We ran r2SCAN on the (Ge_Y–F_O) defect complex in C-type yttrium oxide (charge state +2, at the Y site coordinated by 6 O at 2.25–2.33 Å) (remark: such values missed their lab check, which had only other elements) and found that its initial-state Y 3d binding-energy shift from the perfect crystal (one atom 2.7 Å from the defect's centre) is 0.78 eV, its initial-state Y 3d binding-energy shift from the perfect crystal (one atom 2.8 Å from the defect's centre, the lower in value of 2 sorts there) is 0.81 eV, its initial-state Y 3d binding-energy shift from the perfect crystal (one atom 2.8 Å from the defect's centre, the higher in value of 2 sorts there) is 0.95 eV, its initial-state Y 3d binding-energy shift from the perfect crystal (one atom 4.1 Å from the defect's centre) is 0.79 eV and its initial-state Y 3d binding-energy shift from the perfect crystal (one atom 4.8 Å from the defect's centre) is 0.29 eV.